Crystal  Case  Theory  Remark  Result
gaseous VCl  name: vanadium monochloride  binary-encounter-Bethe (BEB) theory on G0W0 levels//ωB97X-D3(BJ)  not checked against measurements  total electron-impact ionization cross section at 8 eV 0.0667 Å²; total electron-impact ionization cross section at 10 eV 0.452 Å²; total electron-impact ionization cross section at 12 eV 1.17 Å²; total electron-impact ionization cross section at 15 eV 2.70 Å²; total electron-impact ionization cross section at 20 eV 4.64 Å²; total electron-impact ionization cross section at 30 eV 6.89 Å²
gaseous Ti(OH)3  name: trihydroxotitanium  binary-encounter-Bethe (BEB) theory on G0W0 levels//ωB97X-D3(BJ)  not checked against measurements  total electron-impact ionization cross section at 8 eV 0.0183 Å²; total electron-impact ionization cross section at 10 eV 0.139 Å²; total electron-impact ionization cross section at 12 eV 0.308 Å²; total electron-impact ionization cross section at 15 eV 1.52 Å²; total electron-impact ionization cross section at 20 eV 3.56 Å²; total electron-impact ionization cross section at 30 eV 6.46 Å²
gaseous Zn(EtCp)2  name: bis(ethylcyclopentadienyl)zinc  binary-encounter-Bethe (BEB) theory on G0W0 levels//ωB97X-D3(BJ)  not checked against measurements  total electron-impact ionization cross section at 8 eV 0.109 Å²; total electron-impact ionization cross section at 10 eV 1.41 Å²; total electron-impact ionization cross section at 12 eV 2.96 Å²; total electron-impact ionization cross section at 15 eV 7.14 Å²; total electron-impact ionization cross section at 20 eV 15.2 Å²; total electron-impact ionization cross section at 30 eV 26.9 Å²
gaseous Al(allyl)2  name: bis(allyl)aluminium  binary-encounter-Bethe (BEB) theory on G0W0 levels//ωB97X-D3(BJ)  not checked against measurements  total electron-impact ionization cross section at 8 eV 0.234 Å²; total electron-impact ionization cross section at 10 eV 1.07 Å²; total electron-impact ionization cross section at 12 eV 2.27 Å²; total electron-impact ionization cross section at 15 eV 4.66 Å²; total electron-impact ionization cross section at 20 eV 9.19 Å²; total electron-impact ionization cross section at 30 eV 15.4 Å²
gaseous MoOCl(NEtMe)  name: chloro(ethylmethylamido)oxomolybdenum  binary-encounter-Bethe (BEB) theory on G0W0 levels//ωB97X-D3(BJ)  not checked against measurements; a ground state's spin is unsure  total electron-impact ionization cross section at 8 eV 0.0116 Å²; total electron-impact ionization cross section at 10 eV 0.318 Å²; total electron-impact ionization cross section at 12 eV 1.04 Å²; total electron-impact ionization cross section at 15 eV 3.36 Å²; total electron-impact ionization cross section at 20 eV 8.04 Å²; total electron-impact ionization cross section at 30 eV 14.7 Å²
gaseous W(NO)  name: nitrosyltungsten  binary-encounter-Bethe (BEB) theory on Hartree-Fock orbitals with an ωB97M-V threshold  not checked against measurements; a ground state's spin is unsure; spin-contaminated  total electron-impact ionization cross section at 8 eV 0.00464 Å²; total electron-impact ionization cross section at 10 eV 0.524 Å²; total electron-impact ionization cross section at 12 eV 1.53 Å²; total electron-impact ionization cross section at 15 eV 2.86 Å²
gaseous TaCl(OH)  name: chloro(hydroxo)tantalum  binary-encounter-Bethe (BEB) theory on G0W0 levels//ωB97X-D3(BJ)  not checked against measurements; a ground state's spin is unsure  total electron-impact ionization cross section at 8 eV 0.135 Å²; total electron-impact ionization cross section at 10 eV 0.825 Å²; total electron-impact ionization cross section at 12 eV 1.55 Å²; total electron-impact ionization cross section at 15 eV 3.36 Å²; total electron-impact ionization cross section at 20 eV 5.98 Å²; total electron-impact ionization cross section at 30 eV 9.10 Å²
gaseous Rh(chd)  name: (1,3-cyclohexadiene)rhodium  binary-encounter-Bethe (BEB) theory on G0W0 levels//ωB97X-D3(BJ)  not checked against measurements  total electron-impact ionization cross section at 8 eV 0.662 Å²; total electron-impact ionization cross section at 10 eV 2.29 Å²; total electron-impact ionization cross section at 12 eV 4.06 Å²; total electron-impact ionization cross section at 15 eV 7.25 Å²; total electron-impact ionization cross section at 20 eV 12.4 Å²; total electron-impact ionization cross section at 30 eV 19.4 Å²